formula & case & method & remark & result \\
\hline
a regular Ga-O bond near the interface of amorphous HfO2 on amorphous InGa3Zn2O8 & 1.6 Å into the amorphous InGa3Zn2O8 from interface 2, total charge 0, reaction: among the atoms of Ga-O + H2, a step that breaks Ga-O, In-O, In-O, Hf-O, Hf-H and H-H and forms In-H, O-Hf and O-H & RPBE & one path at one site in one model; the products have a lower arrangement; not checked against measurements & energy of the reaction-path end point relative to the neutral site and H2 at infinite separation 2.57 eV \\
H-transfer step from adsorbed SiH2CH3 to the Cu(111) surface, SiH2CH3* → SiHCH3* + H* & - & r2SCAN+rVV10//rev-vdW-DF2 & not checked against measurements & reaction energy with each species adsorbed separately -0.01 eV \\
the gas-phase reaction Sn(NEtMe)2 → SnH(NEtMe) + MeN=CHMe & - & r2SCAN-D4//PBE0-D3(BJ) & not checked against measurements & ΔH^‡(298 K), single step 118.7 kJ mol⁻¹ \\
β-Si3N4(0001) surface with 6.0 NH2 and 6.0 NH groups per nm² & Cl atom (bonded to Si; one of 2 alike) of intact adsorbed SiCl4, coverage 0.67 per nm² & PBEsol ΔSCF on r2SCAN+rVV10 geometries & not checked against measurements & Cl 2p3/2 binding energy shift relative to Cl bonded to Si in gas-phase SiCl4 -3.11 eV \\
initially bare α-quartz SiO2(0001), closed by siloxane bridges, then modified (added HF: 0.7 per nm²) & recoil ejection of F from the surface, kick along the outward normal to the F atom, which has 1 F-Si bond to the surface and is outermost, 1.44 nm² cell at 0 K & r2SCAN+rVV10 on r2SCAN geometries & not checked against measurements & E_removal (neutral F to infinite separation, unrelaxed) 7.09 eV \\
AlH2(iPr-amd) adsorbed on Al-terminated θ-CuAl2(001) & iPr-amd: N,N'-diisopropylacetamidinate & RPBE//rev-vdW-DF2 & the same calculation in rev-vdW-DF2 missed its lab check & energy of adsorption (negative = exothermic) 0.10 eV; ΔE_form (ref. Al(s), CH4(g), NH3(g), H2(g)) 8.04 eV \\
ferroelectric orthorhombic hafnium(IV) oxide & Si dopant on a Hf site, in its lowest form at each charge & DFT-HSE06 & not checked against measurements & acceptor ionization energy (-1/0) 4.96 eV; rate of change with pressure of ET − EV for the (0/-1) level 36 meV/GPa; pressure derivative of the (0/-1) level depth below the conduction-band minimum -27 meV/GPa \\
Al(C2H5)3 adsorbed on Al-terminated RuAl(100) precovered with 2.5 acac per nm² & 1.61 nm² cell, acac: acetylacetonate & r2SCAN+rVV10//rev-vdW-DF2 & the same calculation in rev-vdW-DF2 missed its lab check on clean surfaces; the clean surface's cell may differ in width & ΔE_ads relative to the clean surface (positive = weaker adsorption) 0.43 eV \\
gas-phase ligand exchange between SiCl(CH3)3 and Si2H6 to form SiHCl(CH3)2 and CH3SiH2SiH3 & - & ωB97M-V//ωB97X-D3(BJ) & not checked against measurements & enthalpy of reaction at 298 K 14.0 kJ mol⁻¹; molar Gibbs energy change on reaction at 100 °C and a pressure of 1 bar 4.6 kJ mol⁻¹; molar Gibbs energy change on reaction at 200 °C and a pressure of 1 bar 2.3 kJ mol⁻¹; molar Gibbs energy change on reaction at 300 °C and a pressure of 1 bar 0.1 kJ mol⁻¹; molar Gibbs energy change on reaction at 400 °C and a pressure of 1 bar -2.0 kJ mol⁻¹ \\
gaseous MoH2(EtCp)2 & - & ωB97M-V//PBE0-D3(BJ) & - & 2S+1 of the ground state 1 \\
defect of charge +2 consisting of holes self-trapped as a peroxide in a loosely packed amorphous InGaZnO4 network of density 5.53 g/cm³ & on atoms within a few Å of an O site at the top of the valence band, originally bonded to Ga at 1.82 Å, Zn at 2.03 Å, In at 2.05 Å, Fermi level at the conduction band minimum, against the perfect film & HSE06 (relaxed in HSE06) & a learned potential made the glass; not checked against measurements, and a related check on crystals missed; one site in one model & formation energy at charge +2 3.11 eV \\
substrate-free Hf0.5Zr0.5O2 film 8 cation layers thick, cut parallel to the (-101) plane of the monoclinic P21/c crystal & Hf and Zr in alternate planes, with 1 × (O replaced by 2 F) on each face per 35 Å² cell & r2SCAN+rVV10 & the same calculation in HSE06 missed its lab check; the k-mesh can miss a band edge & IP (bulk VBM, average of both sides) 8.66 eV \\